cerium-doped Hf0.5Zr0.5O2 in the polar Pca2_1 phase, Ce on 12.5% of cation sites, (001) film at +2% biaxial strain, one quasi-random Hf14Zr14Ce4O64 cell, uniform polarization reversal with the polar and spacer layers swapping roles
functional: DFT-PBEsol
remark: not checked against measurements
switching barrier Eb: 13.6 meV per formula unit
ΔE between final and initial polarization states, E_final − E_initial, with dopants kept on their original sites: 3.6 meV per formula unit
ferroelectric polarization Ps along c, half of the total reversal 2P_s: 41.5 μC/cm2

h-boron nitride, defect pair of substitutional oxygen on the nitrogen site and substitutional aluminum on the boron site, at the measured lattice, charge +1, atom: O with 2 B at 1.45 Å and 1 Al at 1.79 Å, part of the defect
functional: DFT-r2SCAN
QTAIM atomic charge of O in the ground state: -1.65 e